When Zr substituting for Hf in Hf4Co7Ge6 [Im-3m] (25% Zr) is calculated with DFT (PBE), the density of states within about 0.4 eV of the Fermi level is 0.505 states/eV per atom. We ran optB88-vdW on neutral antisite P on the Nb sublattice (site 1 of 3) in TaNb3AsP3 [Cm] (supercell of 24 atoms) and found that its density of states within about 0.4 eV of the Fermi level is 0.397 states/eV per atom. We ran TPSS on SiSn [R3m] and found that its density of states within about 0.4 eV of the Fermi level is 0.123 states/eV per atom. When Pt2NiCu9 [P4/mmm] is calculated with DFT (PBE) (remark: doubtful), the density of states within about 0.4 eV of the Fermi level is 0.477 states/eV per atom. When CoFe [P-3m1] (at a (0001) biaxial strain of +1.5%) is calculated with DFT (PBEsol) (remark: not the ground state; doubtful: the run may have ended in a false, metastable or unconverged electronic or spin state), the density of states within about 0.4 eV of the Fermi level is 1.413 states/eV per atom, the spin polarisation near the Fermi level is 0.49 % and the largest spin moment on one atom is 1.290 μB. As measured, unstrained Fe0.5Co0.5 (B2, Pm-3m) has an ordered moment of 3 μB (for Fe, ordered alloy, approximate value, polarised neutron diffraction). When Sb at the Se position (site 7 of 7) in Nb2W2SSe7 [Pm] (14.3% Sb substitution) is calculated with r2SCAN+rVV10, the density of states within about 0.4 eV of the Fermi level is 0.336 states/eV per atom. When W3GeSi5 [Fmm2] is calculated with r2SCAN meta-GGA, the density of states within about 0.4 eV of the Fermi level is 0.113 states/eV per atom. When neutral antisite Cu on the Pt sublattice in PtCuAl3 [P3m1] (supercell of 30 atoms) is calculated with DFT (PBE), the density of states within about 0.4 eV of the Fermi level is 0.232 states/eV per atom. When Ge at the Bi position in NaBi [P4/mmm] (12.5% Ge substitution) is calculated with DFT (PBE), the density of states within about 0.4 eV of the Fermi level is 0.354 states/eV per atom. When a sheet of V3CrO4Br4 is calculated with DFT (PBE), the density of states within about 0.4 eV of the Fermi level is 0.628 states/eV per atom, the spin polarisation near the Fermi level is 99.92 % and the largest spin moment on one atom is 2.532 μB. When P substituting for Se (site 2 of 5) in Pt3TeSe5 [P3m1] (1 in 20) is calculated with r2SCAN+rVV10, the density of states within about 0.4 eV of the Fermi level is 0.253 states/eV per atom. When Mn substituting for Fe in B2 FeRh [Pm-3m] (25% Mn) is calculated with DFT (PBE) (remark: doubtful), the density of states within about 0.4 eV of the Fermi level is 0.794 states/eV per atom.